Compound  Space group  System  Functional  Remark  Result
ZrSi2  Cmcm  Cl bound to the Zr vacancy, Cl with 3 Zr and 7 Si neighbors, host Si shifted to off-lattice positions  r2SCAN meta-GGA  rough, from a coarse k-mesh  relaxation volume 10.4 Å³
H/Ge(001)-(2×1), H-covered everywhere but the reaction site  -  reaction Ga(C2H5)3(g) → Ga(C2H5)2* + C2H5* (dissociative adsorption) at the two atoms of one dimer (bare Ge and bare Ge), 2.56 nm² supercell  r2SCAN+rVV10  -  length of the new Ga-Ge bond in the product 2.44 Å; length of the new C-Ge bond in the product 1.98 Å
alpha-quartz SiO2  -  point defect Tc_{Si}, μ_tot(q = -1) = 4 μB, μ_tot(q = -2) = 3 μB  HISS  such values missed their lab check  relaxation energy (charge -1, from the geometry of charge -2) 1.07 eV; Huang Rhys factor (charge -1, from the geometry of charge -2) 34; effective phonon energy (charge -1, along the -1/-2 configuration coordinate) 23 meV; relaxation energy (charge -2, from the geometry of charge -1) 1.11 eV; Huang Rhys factor (charge -2, from the geometry of charge -1) 33; effective phonon energy (charge -2, along the -1/-2 configuration coordinate) 26 meV
4H polytype of SiC (P6₃mc) in which vanadium occupies 1.56% of the silicon sites (7.6×10²⁰ dopants per cm³)  -  ordered array of neutral impurities on quasi-cubic (k) sites, 4 nearest-neighbor C, pure host's r2SCAN lattice, local symmetry C1h, spin-orbit coupling neglected  HSE06 on r2SCAN geometries  not checked against measurements; another form is close in energy, and other methods may prefer it  calculated mean energy of the lowest majority-spin impurity band in the gap (above the valence band edge) 0.29 eV; calculated bottom of the lowest majority-spin impurity band in the gap (above the valence band edge) 0.27 eV; calculated top of the lowest majority-spin impurity band in the gap (above the valence band edge) 0.35 eV; filling of the lowest majority-spin impurity band in the gap 100 %; share on V of the lowest majority-spin impurity band in the gap 70 %; share on V's neighbors of the lowest majority-spin impurity band in the gap 8 %
a-In–Ga–Zn–O with cation ratio In:Ga:Zn = 2:1:3  -  O atom (bonded to 3 In and 1 Zn; 2.78 Å from the defect) at an O vacancy (charge 0; the missing O was bonded to 2 In and 2 Zn; nearest metals In at 1.3 Å, Zn at 2.1 Å, In at 2.4 Å, Zn at 3.1 Å and Zn at 3.1 Å)  r2SCAN meta-GGA  not checked against measurements; a learned potential made the glass; with the core hole its sign may differ  initial-state O 1s binding-energy shift (relative to its element's mean in the defect-free film) -0.02 eV; initial-state O 1s binding-energy shift (relative to the same atom without the defect) 0.14 eV
Ta2C  P-3m1  Mg diffusing by the vacancy mechanism, substitutional on the Ta site, paired with V_Ta  optB86b-vdW on r2SCAN geometries  the same calculation in r2SCAN missed its lab check  activation energy of diffusion at a fixed vacancy concentration 2.78 eV
bare Co(0001)  -  ordered monolayer of the thiol C6H5F9S (R-SH → RS* + ½ H2, R = 1H,1H,2H,2H-perfluorohexyl)  BEEF-vdW on rev-vdW-DF2 geometries  this kind of calculation missed its lab check  packing density with the lowest energy per molecule (out of 2.72, 3.17 and 3.81) 3.81 molecules/nm²
Si3H8* + I* → SiH3SiH2SiH2* + HI* at the Si-terminated (10-12) facet of TaSi2 with 6.5 I per nm² already preadsorbed  -  supercell area of 1.53 nm²  harmonic transition-state theory on r2SCAN+rVV10//rev-vdW-DF2  the same calculation in rev-vdW-DF2 missed its lab check on clean surfaces' barriers; the surface itself rearranges; an adsorbed state may be short-lived; the barrier may be too high, as the path starts above the reactants' lowest state; the layer rearranges into a higher form than its reference, and a lower one may exist; the search may have missed a lower arrangement of the layer; a lower path, on which other bonds change too, may exist  log10 of the backward rate constant in s⁻¹ (300 °C, per site at unit coverages) 0.5
h-BN  P6_3/mmc  v_{N}–Al_{B} complex, at the measured lattice, charge 0, spin 1/2, about C2 symmetry, nucleus: B with 3 N at 1.44 Å, 2.47 Å from the atom with the most spin, mean of 2 alike  r2SCAN on HSE06 geometries  -  quadrupole coupling eQVzz/h of ¹¹B 3.75 MHz; net spin on the atom (in its Voronoi cell) 0.013 electrons
zircon-type ZrSiO4  -  point defect v_{O}, μ_tot(q = +1) = 1 μB, μ_tot(q = 0) = 0 μB  HSE06 hybrid DFT  one charge is never the lowest (negative U); such values missed their lab check  emission width at 0 K (electron capture at charge +1) 0.60 eV; emission width at 0 K (hole capture at charge 0) 0.62 eV
zinc blende SiC  -  point defect Al_{Si}, μ_tot(q = 0) = 1 μB, μ_tot(q = -1) = 0 μB  HISS  such values missed their lab check  effective phonon energy (charge 0, along the 0/-1 configuration coordinate) 56 meV; relaxation energy (charge -1, from the geometry of charge 0) 0.56 eV; Huang Rhys factor (charge -1, from the geometry of charge 0) 7.1; effective phonon energy (charge -1, along the 0/-1 configuration coordinate) 74 meV; emission width at 0 K (electron capture at charge 0) 0.51 eV
a free-standing (100) film of 6 cation layers cut from antipolar orthorhombic (Pbca) Hf0.5Zr0.5O2  -  indexed on a 10.0 × 5.2 × 5.1 Å cell, Hf and Zr in alternate planes, with 2 HF taken up on each face per 27 Å² cell  LDA on r2SCAN+rVV10 geometries  not checked against measurements; sensitive to the arrangement of H  magnitude of the difference between its faces' vacuum levels 0.00 eV